Simulation summary

| Crystal | Theory | Remark | Result |
|---|---|---|---|
| Bi2Te2S on MoO3 | HSE06 with r²SCAN's spin-orbit shift | unreliable, as it has next to no gap | computed band gap of MoO3 3.04 eV |
| monolayer HfSeS stacked on monolayer ZrSe2 | HSE06 with r²SCAN's spin-orbit shift | - | computed band gap of ZrSe2 1.08 eV; computed band gap of HfSeS 1.41 eV |
| monolayer WSTe stacked on monolayer Mo0.75W0.25Se2 | HSE06 with r²SCAN's spin-orbit shift | - | computed band gap of Mo0.75W0.25Se2 1.78 eV; computed band gap of WSTe 1.65 eV |
| monolayer In2Se3-tet stacked on monolayer BiI3 | HSE06 with r²SCAN's spin-orbit shift | - | computed band gap of BiI3 2.16 eV; computed band gap of In2Se3-tet 1.50 eV |